Calculated properties

HSE06 hybrid DFT gives interstitial F in zinc-blende GaP in F-43m (charge -1) a F-Ga bond length (4 nearest Ga atoms) of 2.26 Å, a k<sub>stretch</sub>(F–Ga) for the 4 nearest Ga atoms of -0.5 eV/Å², a F-P bond length (6 nearest P atoms) of 2.81 Å and a k<sub>stretch</sub>(F–P) for the 6 nearest P atoms of 2.2 eV/Å². HSE06 hybrid DFT predicts that a F-on-N substitution (FN) in wurtzite GaN (charge state 0, optimized geometry with off-center F, similar to an interstitial-vacancy complex) has an interatomic distance between F and the closest of the gallium atoms neighboring it or its unrelaxed position of 1.92 Å, a distance r(F–Ga) to the 2nd nearest of the Ga atoms adjacent to F or to its site before relaxation of 2.00 Å, a d(F–Ga) for the 3rd closest Ga neighboring F or its starting site of 2.19 Å, an interatomic distance between F and the closest of the nitrogen atoms neighboring it or its unrelaxed position of 2.53 Å, a distance r(F–N) to the 2nd nearest of the N atoms adjacent to F or to its site before relaxation of 2.57 Å and a d(F–Ga) for the 4th closest Ga atom among the neighbours of F and of its initial site of 2.83 Å.